Calculated properties

LAK on r2SCAN geometries run on amorphous Ga-Zn oxide (Ga:Zn = 1:2), O atom (bonded to 1 Ga and 2 Zn; 3.28 Å from the defect) at an O vacancy holding two H (charge 0; as two H on metals; the missing O was bonded to 2 Ga and 1 Zn; nearest metals Ga at 1.8 Å, Zn at 2.0 Å, Zn at 2.5 Å, Zn at 2.6 Å and Zn at 3.5 Å) (remark: such values missed their lab check; a learned potential made the glass; includes a lasting rearrangement of the glass) finished: ¹⁷O NMR quadrupolar coupling parameter C_Q = -4.01 MHz
ωB97M-V//ωB97X-D3(BJ) run on gaseous Ti(O)H⁺, cation of: hydridooxotitanium finished: GS spin multiplicity = 1
transition-state theory on optB88-vdW//r2SCAN+rVV10 run on amorphous HfO2 with 6.7 OH per nm², reaction O-H* + HfCp2Cl2 → O-Hf(C5H5)2Cl* + HCl (HfCp2Cl2 = dichlorobis(cyclopentadienyl)hafnium) at a full inhibitor layer of acetic acid (bound by AcOH + OH* → C2H3O2* + H2O; 6.7 per nm²), less one molecule per cell,, 1.19 nm² cell, gas at 10 Pa (remark: not checked against measurements; a lower path may exist; a surface atom is drawn up, over an unknown barrier; an unconfirmed saddle; one patch of a glass that a learned potential made; with estimated vibrations) finished: log10 of the rate constant from the adsorbed state in s⁻¹ at 250 °C = -4.4
RPBE on rescaled rev-vdW-DF2 geometries run on subsurface interstitial B under the Rh(111) surface, 1.8 B atoms/nm², most stable site up to 2.15 Å deep (remark: the same calculation in rev-vdW-DF2 missed its lab check on pure metals) finished: solution energy of boron with respect to gaseous BH₃ less 3/2 H₂ (exothermic negative) = -1.43 eV, ΔE vs. B(ads) = -0.38 eV
HSE run on InGaZnO₄ in P2/m, monoclinic, tin at the indium position neighboring nitrogen at the oxygen position, chemically ordered cations, lowest-energy relaxed structure in each charge state (remark: the pair may not be bound; the supercell may bias an open shell's anisotropy; not checked against measurements) finished: variation in defect formation energy with Fermi level at the top of the valence band, charge state +1, isotropic volume change of -1.5% = 51 meV, variation in defect formation energy with Fermi level at the top of the valence band, charge state +1, isotropic volume change of +1.5% = -50 meV, formation enthalpy change of the defect in charge state +1 with -2% equibiaxial strain in the (001) plane, Fermi energy at the valence-band edge = -185 meV, formation enthalpy change of the defect in charge state +1 with +2% equibiaxial strain in the (001) plane, Fermi energy at the valence-band edge = 212 meV, change in defect formation energy at -1% strain under uniaxial stress along [100], charge state +1, Fermi level at the VBM = -17 meV, change in defect formation energy at +1% strain under uniaxial stress along [100], charge state +1, Fermi level at the VBM = 19 meV
TASK run on interstitial H near the interface of SiO2 on Si(110), 0.1 Å into the Si from interface 2, bonded to 2 Si at charge +1, bonded to 1 Si at charge -1 (remark: one site in one model; its depth differs with its charge; the same calculation in HSE06 missed its lab check) finished: Fermi energy relative to the Si VBM at which charge states +1 and -1 are equally stable = 0.54 eV
RPBE + dilute-defect thermodynamics run on LuSi in Cmcm, orthorhombic, silicon vacancy (remark: not checked against measurements) finished: effective defect formation energy in the stoichiometric compound at low temperature = 1.85 eV
r2SCAN with semicore states run on amorphous In-Ga-Zn-O (In:Ga:Zn = 2:1:1), Ga atom (bonded to 4 O at 1.80 to 1.93 Å) (the lower in coupling of 2 such), defect-free, melt-quenched sample 5 (remark: such values missed their lab check; a learned potential made the glass) finished: ⁷¹Ga C_Q = -20.2 MHz